Simulation summary

Calculations on the Hg impurity in Al22Ga10In4N36 with VASP (PBE+U) yield a defect level position above Ev of 0.9508 eV, an energy barrier for hole capture of 0.375 eV and an electron radiative capture coefficient of 0.539 10⁻¹³ cm³/s.